Calculated properties

H abstraction from the hfac ligand, Ir(hfac)(CO)2* → Ir(CF3C(O)CC(CF3)O)(CO)2* + H*, on CO-covered Ir(111) (5.6 nm⁻²), 1.61 nm² cell, hfac: hexafluoroacetylacetonate by harmonic transition-state theory on optB88-vdW//rev-vdW-DF2 (remark: the same calculation in rev-vdW-DF2 missed its lab check on clean surfaces' barriers; may be too fast, as any rise to the separated fragments isn't counted) → log₁₀ of the forward rate constant k_f (s⁻¹) at 200 °C 5.4, log₁₀ of the forward rate constant k_f (s⁻¹) at 300 °C 6.8, log₁₀ of the forward rate constant k_f (s⁻¹) at 400 °C 7.8, log₁₀ of the reaction probability per gas-surface collision at 300 °C, without blocking by the layer -0.1